When Ga₂Al₃O₈ [C2/m] is calculated with r2SCAN (remark: may be too low, without LO-TO splitting), the phonon cutoff frequency is 786 cm^-1. As measured, CaF2 (Fm-3m) has a zone-centre LO phonon of 482 cm⁻¹ (fluorite, F1u mode, infrared) and a Debye temperature of 479 K (fluorite, calorimetric). When fluorite CaF₂ is calculated with r2SCAN, the phonon cutoff frequency is 476 cm^-1, the highest LO phonon frequency at Γ is 476 cm^-1, the first moment of the normalized phonon density of states is 259 cm^-1, the TD derived from the average phonon frequency is 497 K, the largest frequency gap in the phonon band structure is 0 cm^-1 and the zero-point vibrational energy (ZPVE) is 48.2 meV/atom. When Cd₄TeSe₃ [P4̄3m] is calculated with r2SCAN+rVV10, the phonon cutoff frequency is 198 cm^-1, the highest LO phonon frequency at Γ is 198 cm^-1, the first moment of the normalized phonon density of states is 117 cm^-1, the TD derived from the average phonon frequency is 225 K, the largest frequency gap in the phonon band structure is 10 cm^-1 and the zero-point vibrational energy (ZPVE) is 21.8 meV/atom. When Sr₃PBr₃ [I4₁32] is calculated with r2SCAN+rVV10, the phonon cutoff frequency is 277 cm^-1, the highest LO phonon frequency at Γ is 277 cm^-1, the first moment of the normalized phonon density of states is 120 cm^-1, the TD derived from the average phonon frequency is 230 K, the largest frequency gap in the phonon band structure is 52 cm^-1 and the zero-point vibrational energy (ZPVE) is 22.3 meV/atom.